First-principles data

Crystal  System  Functional  Remark  ΔV_rel (q = -1, E_F = E_V) [Å3]  Relaxation volume for q = -1, E_F at the CBM [Å3]  Strain derivative of the defect formation energy, dE_f/dε, for biaxial tension in the (001) plane, q = -1, E_F at the VBM [meV/%]  Rate of change of formation energy with axial tensile strain, stress applied along [100] only, charge -1, electron chemical potential at the valence band maximum [meV/%]
ferroelectric orthorhombic HfO2  magnesium–lanthanum defect pair (Mg_Hf–La_Hf), lowest-energy structure taken separately for each charge  r2SCAN meta-GGA  not checked against measurements  11.8  10.1  -162  -47